Computed values

According to r2SCAN, VTi3Mg2N6 (space group P2/c, #13) has a magnetic moment of 0.00 μB/atom.

According to r2SCAN+rVV10, Ta2S5 (space group C2/m, #12) has a magnetic moment of 0.00 μB/atom.

At the r2SCAN+rVV10 level, RuCuO4 (space group Cmmm, #65) shows a magnetic moment of 0.00 μB/atom.

According to r2SCAN, NiBa2As2 (space group P63/mmc, #194) has a magnetic moment of 0.26 μB/atom.

According to r2SCAN+U, NbCrYO6 (space group Pc, #7) (remark: the magnetic order is undecided) has a magnetic moment of 0.22 μB/atom.

At the r2SCAN+rVV10 level, InAuMgS2 (space group P4/nmm, #129) shows a magnetic moment of 0.00 μB/atom.

According to r2SCAN, Ga2Zn3Mn4 (space group I4/mmm, #139) has a magnetic moment of 0.00 μB/atom.

According to r2SCAN, FeSi (space group C2/m, #12) has a magnetic moment of 0.73 μB/atom. In the lab, FeSi (phase not stated) shows a saturation moment per atom of 0.1 μB (5 K, disordered alloy, per Fe atom, magnetisation measurements).

At the r2SCAN level, Ta4N (space group P-421m, #113) shows a magnetic moment of 0.00 μB/atom.

According to r2SCAN+rVV10, GeTe2 (space group I-42d, #122) has a magnetic moment of 0.00 μB/atom.

At the r2SCAN level, CaPtOF2 (space group Pmm2) shows a magnetic moment of 0.00 μB/atom.

At the r2SCAN level, GaY2P (space group Cmcm, #63) shows a magnetic moment of 0.00 μB/atom.

According to r2SCAN, Pt4Ni3 (space group I4/mmm, #139) has a magnetic moment of 0.61 μB/atom.

According to r2SCAN, Cr2YSiC (space group Cmcm, #63) has a magnetic moment of 0.00 μB/atom.

At the r2SCAN level, TiGa5O4 (space group P63/mmc, #194) (remark: the magnetic order is undecided) shows a magnetic moment of 0.00 μB/atom.

At the r2SCAN level, Cu2RhTiO6 (space group P-1) shows a magnetic moment of 0.08 μB/atom.

At the r2SCAN level, Rh3TaGe (space group Cmmm, #65) shows a magnetic moment of 0.00 μB/atom.

According to r2SCAN, ScAgC (space group P21/m) has a magnetic moment of 0.00 μB/atom.

According to r2SCAN, Cu3InO3 (space group P2/c) has a magnetic moment of 0.00 μB/atom.

At the r2SCAN level, SnP2O7 (space group R-3, #148) shows a magnetic moment of 0.00 μB/atom.

According to r2SCAN, TaMg3O5 (space group P2/c, #13) has a magnetic moment of 0.00 μB/atom.

According to r2SCAN+rVV10, Cd3Tl2Te4 (space group C2/c, #15) has a magnetic moment of 0.00 μB/atom.

According to r2SCAN+rVV10, Tl2TeO6 (space group P212121, #19) has a magnetic moment of 0.00 μB/atom.

At the r2SCAN level, 3C-GaP shows a magnetic moment of 0.00 μB/atom.

According to r2SCAN+U+rVV10, Sn2CrO6 (space group P21212, #18) (remark: the magnetic order is undecided) has a magnetic moment of 0.22 μB/atom.

According to r2SCAN+rVV10, Sc2SbTe3 (space group Cm) has a magnetic moment of 0.00 μB/atom.

At the r2SCAN level, ZrGa2NiN4 (space group P3m1, #156) (remark: the magnetic order is undecided) shows a magnetic moment of 0.00 μB/atom.

At the r2SCAN+rVV10 level, Ta2Cu2Se5 (space group P312, #149) shows a magnetic moment of 0.00 μB/atom.

At the r2SCAN+U level, TiSrAsF (space group P4/nmm, #129) (remark: the magnetic order is undecided) shows a magnetic moment of 0.50 μB/atom.

According to r2SCAN, Ti4YN5 (space group P3, #143) has a magnetic moment of 0.00 μB/atom.

At the r2SCAN level, Nb2VS4 (space group Pmma) shows a magnetic moment of 0.00 μB/atom.

According to r2SCAN, BiSr3N (space group P63/mmc, #194) has a magnetic moment of 0.00 μB/atom.